Simulation summary

Within DFT (r2SCAN), orthorhombic MgZr$_{5}$Ru$_{6}$ (space group Immm) is found to have a colour CIELAB (L*) of 75, a colour CIELAB (a*) of 3, a colour CIELAB (b*) of -1 and a colour CIELAB (C*) of 3.
tetragonal Zn$_{3}$Ga$_{2}$Cr$_{12}$Se$_{24}$ (space group I$\bar{4}$m2) was studied in DFT (r2SCAN), where its theoretical band gap equals 0.33 eV.
Cs2GeCl4 (space group I4/mmm) was studied in r2SCAN+rVV10, where its mean Bader charge (Cs) equals 0.87 e, its mean Bader charge (Ge) equals 1.17 e and its mean Bader charge (Cl) equals -0.73 e.
monoclinic MnAlGe (space group Cm) was studied in DFT (r2SCAN), where its formation energy equals -0.07 eV/atom.